Computed values

| crystal | symmetry | method | result | measured |
|---|---|---|---|---|
| BaSc2Sn3 | C2/m, No. 12 | r2SCAN | density 5.34 g/cc; decomposition energy ΔEd (compound minus competing phases) 72 meV per atom; cohesive energy (E_coh) 3.99 eV/atom; DOS at the Fermi level 0.42 per eV per atom | - |
| fluorite-type CoSi2 | Fm-3m | PBEsol | density 5.10 g/cc; decomposition energy ΔEd (compound minus competing phases) -93 meV per atom; DOS at the Fermi level 0.33 per eV per atom | density = 4.94 g/cm³ (fluorite, pycnometry) |